Simulation summary

SOGGA run on Nb3Ru4Al (space group Cmmm) finished: average DOS within approximately ±0.2 eV of the Fermi level = 0.761 states/eV per atom
PET-OMAD-S+D3(BJ) (machine-learned potential) run on K2Na2Cu4TeSe3 (space group Cm) finished: enthalpy of formation = -0.57 eV atom⁻¹
PET-MAD-S 1.6 (machine-learned potential) run on Al5AgSe8 (space group F-43m) finished: VRH shear modulus G = 26.16 GPa, aggregate Young's modulus Y (VRH) = 70.16 GPa, elastic stiffness c11 = 90.19 GPa, elastic stiffness c12 = 65.05 GPa, elastic stiffness c44 = 42.53 GPa, highest zone-center phonon frequency of the computed cell = 388.3 cm^-1
MACE-MPA-0 (machine-learned potential) run on NbNiSi (space group P-62m) finished: VRH shear modulus G = 94.09 GPa, aggregate Young's modulus Y (VRH) = 245.5 GPa, elastic stiffness c11 = 297.2 GPa, elastic stiffness c12 = 147.7 GPa, elastic stiffness c13 = 175.0 GPa, elastic stiffness c33 = 300.1 GPa
DFT (PBEsol) run on cubic MnZrF6 (space group Fm-3m) (remark: without LO-TO splitting) finished: ω_max(Γ) = 628 cm^-1
r2SCAN meta-GGA run on MgCd7S8 (space group P3m1) finished: atomic volume = 25.0 Å3/atom
r2SCAN meta-GGA run on SrLaIr (space group P3m1) (remark: doubtful) finished: ⟨vF⟩ = 3.540 10⁵ m/s, ħω_p,c = 2.580 eV
DD-r2SCANH run on La2ZnNiO6 (space group R-3), on the lattice of La2ZnPtO6 finished: calculated smallest direct gap = 2.559 eV